First-principles data

Task: estimate the HSE06 result for a (102)-oriented Al4C2SSe surface (space group I-4, #82) (outermost layer Al, subsurface Al2C2SeS, from the bulk band edges).
Answer: E_vac − E_CBM 3.92 eV

Q: What does HSE06 give for the (10-10) surface of Ba2H3I (space group P-3m1) (ending in half a plane of HI over BaH, from the bulk band edges)?
A: The E_vac − E_CBM is 1.78 eV.

Q: What does r2SCAN give for the (110) surface of Na3LiP2O7 (space group C2221) (ending in Na over O (out of LiO), Li (out of LiO), O and NaPO, from the bulk band edges)?
A: The E_vac − E_CBM is 0.09 eV.

Task: estimate the r²SCAN+rVV10 result for a (100)-oriented ordered In0.75Ga0.25Sb surface (space group P-43m, #215) (outermost layer a half layer of In, subsurface 2 Sb, from the bulk band edges).
Answer: E_vac − E_CBM 4.31 eV

Q: What does HSE06 give for a (110)-oriented P3PrSi surface (space group Pna2_1, #33) (outermost layer a half layer of P, subsurface SiP, Pr, Pr, P, SiP (out of SiP2) and P, from the bulk band edges) (remark: 4f levels left out)?
A: The E_vac − E_CBM is 3.62 eV.

Task: estimate the r2SCAN result for the (110) surface of Cu2Ga2Se3S (space group C2) (ending in S over Ga, from the bulk band edges).
Answer: E_vac − E_CBM 4.55 eV

Task: estimate the r²SCAN+rVV10 result for the (11-1) surface of CuGaTeSe (space group Cc) (ending in Te over Ga, from the bulk band edges).
Answer: E_vac − E_CBM 4.15 eV

Q: What does r²SCAN+rVV10 give for a (011)-oriented F5N2Sb surface (space group Immm, #71) (outermost layer F, subsurface F and SbF, from the bulk band edges)?
A: The E_vac − E_CBM is 5.76 eV.

Task: estimate the HSE06 result for the (001) surface of Rb3NaTiO4 (rubidium sodium titanium oxide) (space group P2_1/c, #14) (outermost layer Rb, subsurface O, Rb and RbNa, from the bulk band edges).
Answer: E_vac − E_CBM -0.58 eV

Task: estimate the r2SCAN result for a (100)-oriented ordered ZnSe0.75S0.25 surface (space group P-43m, #215) (outermost layer a half layer of Zn, subsurface SeS, from the bulk band edges).
Answer: E_vac − E_CBM 3.65 eV

Q: What does r2SCAN give for the (100) surface of half-Heusler TbNiSb (space group F-43m) (ending in Ni over TbSb, from the bulk band edges) (remark: 4f levels left out)?
A: The E_vac − E_CBM is 3.45 eV.

Task: estimate the HSE06 result for the (310) surface of Cd2BeO3 (cadmium beryllium oxide) (space group Cmc2_1, #36) (outermost layer O, subsurface Cd, from the bulk band edges).
Answer: E_vac − E_CBM 4.05 eV

Q: What does HSE06 give for a (112)-oriented AgCuHgS4Si surface (space group I-4, #82) (outermost layer S, subsurface AgCuHgSi, from the bulk band edges)?
A: The E_vac − E_CBM is 5.71 eV.

Task: estimate the r²SCAN+rVV10 result for a (20-1)-oriented S6SnTe2 surface (space group C2/m, #12) (outermost layer 2 S, subsurface S, from the bulk band edges).
Answer: E_vac − E_CBM 5.19 eV

Task: estimate the r²SCAN+U result for the (001) surface of LiCoF4 (space group P21/c) (ending in F over F and LiCo, from the bulk band edges).
Answer: E_vac − E_CBM 6.53 eV

Task: estimate the HSE06 result for a (20-1)-oriented Sb2Te3 surface (space group C2/m, #12) (outermost layer Te, subsurface Sb, from the bulk band edges).
Answer: E_vac − E_CBM 4.16 eV

Q: What does r2SCAN give for the (100) surface of YCu7O12 (yttrium copper oxide) (space group Im-3, #204) (outermost layer YCu3O4, subsurface 2 O, from the bulk band edges)?
A: The E_vac − E_CBM is 4.73 eV.

Q: What does r²SCAN+U+rVV10 give for the (010) surface of C4H20MnN4O18V6 (space group P-1) (ending in O over H and OH2, from the bulk band edges)?
A: The E_vac − E_CBM is 4.27 eV.

Task: estimate the r²SCAN+rVV10 result for a (101)-oriented C16H20CoN14S2 surface (space group P-1, #2) (outermost layer S, subsurface H, a half layer of H4N2, 2 C, C2HN and H, from the bulk band edges).
Answer: E_vac − E_CBM 3.63 eV

Q: What does HSE06 give for a (10-12)-oriented O2SSc2 surface (space group P6_3/mmc, #194) (outermost layer Sc, subsurface O, from the bulk band edges)?
A: The E_vac − E_CBM is 1.38 eV.

Q: What does r²SCAN+rVV10 give for a (011)-oriented O4SSn surface (space group P-1, #2) (outermost layer Sn, subsurface 2 O, from the bulk band edges)?
A: The E_vac − E_CBM is 1.39 eV.

Q: What does r2SCAN give for the (110) surface of Na4UO5 (sodium uranium oxide) (space group I4/m, #87) (outermost layer Na, subsurface O, from the bulk band edges)?
A: The E_vac − E_CBM is 2.14 eV.

Task: estimate the r2SCAN result for the (11-20) surface of Sr4RhO6 (space group R-3c) (ending in 2 Sr over 2 O, from the bulk band edges).
Answer: E_vac − E_CBM 2.75 eV

Q: What does HSE06 give for a (11-20)-oriented O12S3TiZn surface (space group R3c, #161) (outermost layer 3 O, subsurface O, S and S2O3, from the bulk band edges)?
A: The E_vac − E_CBM is 6.69 eV.

Task: estimate the r2SCAN result for the (100) surface of Zn4BeS5 (zinc beryllium sulfide) (space group I-4m2, #119) (outermost layer Zn4BeS5, subsurface Zn4BeS5, from the bulk band edges).
Answer: E_vac − E_CBM 3.22 eV

Task: estimate the r2SCAN result for a (001)-oriented O5Sc2Sr3Te surface (space group P4/mmm, #123) (outermost layer a half layer of Te, subsurface Sr, from the bulk band edges).
Answer: E_vac − E_CBM 3.22 eV

Q: What does r2SCAN give for the (100) surface of Bi4O7 (bismuth oxide) (space group P-1, #2) (outermost layer a half layer of Bi2O2, subsurface 3 O, from the bulk band edges)?
A: The E_vac − E_CBM is 4.72 eV.

Task: estimate the r2SCAN result for the (100) surface of MgGa2V3O8 (magnesium gallium vanadium oxide) (space group C2/m, #12) (outermost layer V2O4, subsurface Ga, from the bulk band edges).
Answer: E_vac − E_CBM 3.83 eV

Q: What does r2SCAN give for a (10-1)-oriented F2OTe surface (space group P2_1, #4) (outermost layer F, subsurface F, 2 Te and O, from the bulk band edges)?
A: The E_vac − E_CBM is 3.16 eV.

Q: What does r2SCAN give for the (021) surface of CaPdPt2O6 (calcium palladium platinum oxide) (space group Cmmm, #65) (outermost layer 2 O, subsurface O, from the bulk band edges)?
A: The E_vac − E_CBM is 4.57 eV.

Task: estimate the r2SCAN result for the (010) surface of kyanite (Al2SiO5) (space group P-1) (ending in Al2O4 over AlSi2O4, from the bulk band edges).
Answer: E_vac − E_CBM 0.84 eV

Q: What does HSE06 give for the (100) surface of CaSnF6 (space group Fm-3m) (ending in F over CaSnF4, from the bulk band edges)?
A: The E_vac − E_CBM is 3.57 eV.